{"formula": "LiScBr₄", "sg": "P2/c, No. 13", "xc": "r2SCAN, of the electrons alone", "refractive index": 1.932, "birefringence": 0.079}
{"formula": "NaHoTi₂O₆", "sg": "Pm, No. 6", "xc": "r2SCAN, of the electrons alone, at long wavelengths", "refractive index": 2.340, "birefringence": 0.102}
{"formula": "AgAuS", "sg": "Cmcm", "xc": "r2SCAN, of the electrons alone, at long wavelengths", "refractive index": 2.964, "birefringence": 0.171}
{"formula": "LiSrBr₃", "sg": "P6₃/mmc, No. 194", "xc": "r2SCAN, of the electrons alone, at long wavelengths", "refractive index": 1.684, "birefringence": 0.004}
{"formula": "Tc₅ZnGa₃Si₆", "sg": "P1̄, No. 2", "xc": "r2SCAN, of the electrons alone, at long wavelengths", "refractive index": 4.482, "birefringence": 0.372}
{"formula": "RaC₄O₄", "sg": "I4₁/a, No. 88", "xc": "r2SCAN, of the electrons alone, at long wavelengths", "refractive index": 1.776, "birefringence": 0.350}
{"formula": "β-Zr₂N₂S", "xc": "r2SCAN, of the electrons alone, at long wavelengths", "refractive index": 2.930, "birefringence": 0.013}
{"formula": "Na3AsS3", "sg": "P213", "xc": "r2SCAN, of the electrons alone, at long wavelengths", "refractive index": 2.038, "birefringence": 0.000}
{"formula": "BaZnO2", "sg": "I-42d", "xc": "r2SCAN, of the electrons alone, at long wavelengths", "refractive index": 2.041, "birefringence": 0.117}
{"formula": "Li2ZnF4", "sg": "C2/m", "xc": "r2SCAN, of the electrons alone, at long wavelengths", "refractive index": 1.412, "birefringence": 0.050}
{"formula": "La₃InO₆", "sg": "Cmc2₁, No. 36", "xc": "r2SCAN, of the electrons alone, at long wavelengths", "refractive index": 2.052, "birefringence": 0.060}
{"formula": "fergusonite lanthanum orthoniobate", "xc": "r2SCAN, of the electrons alone, at long wavelengths", "refractive index": 2.101, "birefringence": 0.092, "measured": "refractive index = 2.187 (fergusonite, single crystal, greatest principal value)"}